| formula | space group | case | functional | remark | result |
|---|---|---|---|---|---|
| zinc(II) selenide (ZnSe) | - | B interstitial (B_{i}), best-case growth conditions for incorporation, μ_B = 0 eV with the elemental standard state as zero | r²SCAN with HSE06 band edges | a lower state may be missing; an unsure finite-size correction; not checked against measurements | formation energy with Fermi level at valence band top (charge +3) 1.21 eV |
| 4H-SiC | P63mc | C on Si's site next to Ti on Si's site, 4H polytype, charge 0, C1 symmetry, local vibrational mode: the 2nd highest of 5 found about its light atoms, mostly of atoms other than the defect's C, in a phonon gap | r2SCAN | its lab check passed, but had no case like this; the defect has a further local mode, which wasn't calculated | harmonic wavenumber 707 cm-1 |
| zinc blende Si0.5Ge0.5 | - | Se incorporated on the Si sublattice (Se_{Si}), an ordered alloy, charge +2, atom: Ge with 3 Si at 2.40 Å and 1 Se at 2.59 Å, 2.6 Å from the defect | r²SCAN ΔSCF | such values missed their lab check; one k-point can split like atoms by about 0.3 eV; less sure, as charge may have moved towards the hole | core-level Ge 2p binding-energy shift (relative to the perfect crystal) 1.12 eV; final-state (screening) part of the Ge 2p shift (relative to the perfect crystal) -0.06 eV |
| hydrogen-passivated silicon (001) 2×1 surface having SB steps with rebonded edge atoms | - | reaction SiCl4(g) + H* → SiCl3* + HCl(g) (exchange with a surface group; the two bonds swap partners) at a surface Si atom that is rebonded to a step, surface supercell of 4.73 nm² | HSE06-D3(BJ)//r²SCAN+rVV10 | not checked against measurements; a lower path may exist | activation barrier (from the adsorbed state) 1.95 eV; transition-state energy (relative to the separated reactants) 1.45 eV; reverse barrier (from the adsorbed products) 1.62 eV; overall barrier (largest rise from any state to a later one, desorption included) 1.95 eV |
| first intermediate in the aqueous cleavage of the Si-Ge bond of Si(GeH3)(OH)2-GeH3 (a cluster model of SiGe) by water (helped by NH3) | - | 3 further explicit waters, etchant at 1 mol/L, associative path; at this point: adduct | ωB97M-V/SMD//B3LYP-D4 | - | Si-Ge Wiberg bond order (bond to the leaving group) 0.90; intrinsic atomic orbital charge on the central Si 1.15 e; intrinsic atomic orbital charge on the leaving Ge 0.14 e |
| aqueous [Cu(C2H8N2)(OH)] complex | - | distorted T-shaped, singlet, ligand bound by 2 amine N; ligand, in any protonation state: ethylenediamine | B3LYP-D4/C-PCM with no outer waters | - | highest harmonic wavenumber 3813 cm-1 |
| amorphous InGaZnO4 with a low mass density of 4.75 g cm⁻³ | - | Ga atom (neighbours O at 1.82, 1.83 and 1.91 Å; nearest metal Zn at 2.96 Å; 1.91 Å from the defect) with the most spin in its sphere at an O vacancy (charge +1; the missing O was bonded to 1 In, 2 Ga and 1 Zn; nearest metals Ga at 1.9 Å, Ga at 2.1 Å, In at 2.3 Å, Zn at 2.5 Å and Ga at 2.9 Å) | r2SCAN | not checked against measurements; a learned potential made the glass; this method's Ga and In couplings were 30 to 70% too small in two measured radicals; the isotropic part lacks core polarization; this form is never the stable one in HSE06 | isotropic ⁶⁹Ga hyperfine coupling 2313 MHz; principal ⁶⁹Ga hyperfine value (smallest in size) 2250 MHz; principal ⁶⁹Ga hyperfine value (middle in size) 2251 MHz; principal ⁶⁹Ga hyperfine value (largest in size) 2438 MHz |
| 2L WSe2 (R-type, AbA BcB → AbA CaC sliding) | - | strain: +4% biaxial, stacking order: bottom → top, anions: uppercase | HSE06-D3(BJ) on r²SCAN+rVV10 geometries | not checked against measurements | change in the electrostatic potential step (vacuum above minus below) 114.8 mV; switchable 2D polarization (half the magnitude of the change in the vertical dipole per area) 0.508 pC/m |
| pristine RuAl(110) | - | C atom (in C2H5O; bonded to 2 H, O and C) of reacted Si(OEt)4 (split into C6H15O3Si (on Al and Ru) and C2H5O (on Al and Ru)), surface concentration Γ = 1.00 nm⁻² | PBEsol ΔSCF on r²SCAN+rVV10 geometries | not checked against measurements; other products may be lower | core-level C 1s binding-energy shift (relative to C bonded to 2 H, O and C in gaseous Si(OEt)4, after adding the adsorbate-free surface's work function) -1.27 eV |
| interstitial C at the Σ11 (113)[1-10] symmetric tilt grain boundary in fluorite NiSi2 | - | one solute atom per 0.72 nm² | r2SCAN | not checked against measurements | segregation energy from an interstitial site in bulk NiSi2 (negative if bound) (most stable site) -2.16 eV |
| clean Ru(0001) surface | - | F atom (bonded to 3 Ru of the surface; one of 3 alike) of reacted ClF3 (split into Cl (on Ru) and 3 × F (on Ru)), surface concentration Γ = 0.99 nm⁻² | r²SCAN ΔSCF on r²SCAN+rVV10 geometries | not checked against measurements; other products may be lower | core-level F 1s binding-energy shift (relative to F bonded to Cl in gaseous ClF3, the mean over its unlike such atoms, after adding the adsorbate-free surface's work function) -4.94 eV; initial-state part of the F 1s shift (relative to F bonded to Cl in gaseous ClF3, the mean over its unlike such atoms, after adding the adsorbate-free surface's work function) -1.44 eV; final-state (screening) part of the F 1s shift (relative to F bonded to Cl in gaseous ClF3, the mean over its unlike such atoms, after adding the adsorbate-free surface's work function) -3.50 eV |
| A15 Mo3Ge | Pm-3n | averaged over orientations, single crystal with fully diffuse surfaces | RPBE + a Boltzmann size-effect model | not checked against measurements; its bulk resistivity comes from a calculation that missed its lab check | square-wire resistivity at 295 K (5 nm wide) 35.2 μΩ cm; square-wire resistivity at 295 K (10 nm wide) 25.7 μΩ cm; square-wire resistivity at 295 K (20 nm wide) 21.0 μΩ cm; square-wire resistivity at 295 K (50 nm wide) 18.4 μΩ cm |
| amorphous Ga-Zn mixed oxide with a molar Ga-to-Zn ratio of 1:5 | - | O atom (bonded to 4 Zn; to 5 Zn without the defect; 3.94 Å from the defect) at an O vacancy holding one H (charge -1; as H on metal; the missing O was bonded to 4 Zn; nearest metals Zn at 1.8 Å, Zn at 1.8 Å, Zn at 2.2 Å, Zn at 2.7 Å and Zn at 3.3 Å) | r2SCAN | not checked against measurements; a learned potential made the glass; metals trap two of the electrons, and in HSE06 such forms are almost never as stable as charge +1; without the cell's charged background, about 0.2 eV higher per unit of positive charge; with the core hole its sign may differ | initial-state O 1s binding-energy shift (relative to its element's mean in the defect-free film) -0.51 eV; initial-state O 1s binding-energy shift (relative to the same atom without the defect) -0.10 eV |
| am-In2O3 | - | In atom (bonded to 6 O; 3.39 Å from the defect) at interstitial H (charge -1; as H on metal; nearest metals In at 1.8 Å, In at 2.3 Å, In at 2.5 Å, In at 2.5 Å and In at 3.2 Å) | LAK on r²SCAN geometries | such values missed their lab check, which had only other elements; a learned potential made the glass; usually not the lowest form at this charge | quadrupole coupling C_Q of ¹¹⁵In -301 MHz |
| isolated Mg⁰–Sr⁰ atom pair | - | lowest-lying state found, central collision (b = 0), energy in the centre-of-mass frame | scalar-relativistic MP2 | not checked against measurements; less sure, as one determinant describes the pair poorly | distance of closest approach (at 10 eV) 1.761 Å; distance of closest approach (at 30 eV) 1.360 Å |
| the aqueous equilibrium [Ru(H2O)6]³⁺ + C2H6O7P2²⁻ ⇌ [Ru(C2H6O7P2)(H2O)4]⁺ + 2 H2O | - | ligand, in any protonation state: 1-hydroxyethane-1,1-diphosphonate | ωB97M-V/SMD//B3LYP-D4 with no outer waters | this method missed its lab check; the method's mean absolute error on like measurements is 8.1 log units | log10 of the binding constant at 25 °C 25.9; standard Gibbs energy of reaction at 25 °C -147.9 kJ/mol |